First-principles data

HSE03 gives CoGe2 (space group C2/m) a cell volume per atom of 14.1 Å3/atom.
DFT (PBEsol) predicts that BiAu3O6 (space group Cmmm, orthorhombic) has a cell volume per atom of 13.7 Å3/atom.